DFT results

According to PBEsol on HSE06 geometries, a vacancy on the Ga sublattice (V_Ga) in GaN (charge -2, spin 1/2, about Cs symmetry, nucleus: Ga with 4 N at 1.92 to 1.95 Å, 1.93 Å from the atom with the most spin) has a nuclear quadrupole coupling constant (NQCC) of gallium-69 of -14.2 MHz and a net spin within the atom's Voronoi cell of 0.000 electrons.

At the PBEsol on HSE06 geometries level, N on O's site next to a vacancy of O in β-Ga2O3 (C2/m) (charge +2, spin 1/2, on the O site with 4 Ga at a mean 2.01 Å and the O site with 3 Ga at a mean 1.87 Å, about C1 symmetry, nucleus: Ga with 6 O at 1.92 to 2.09 Å, 3.43 Å from the atom with the most spin) shows a nuclear quadrupole coupling constant (NQCC) of gallium-69 of 11.8 MHz and a net spin within the atom's Voronoi cell of -0.001 electrons.

According to PBEsol on HSE06 geometries, Mg on Zn's site next to interstitial O in InGaZnO4 (P2/m) (Ga and Zn ordered in rows, charge +1, spin 1/2, about Cs symmetry, nucleus: Ga with 5 O at 1.86 to 2.21 Å, 3.57 Å from the atom with the most spin, mean of 2 alike) has a nuclear quadrupole coupling constant (NQCC) of gallium-69 of 14.1 MHz and a net spin within the atom's Voronoi cell of -0.001 electrons.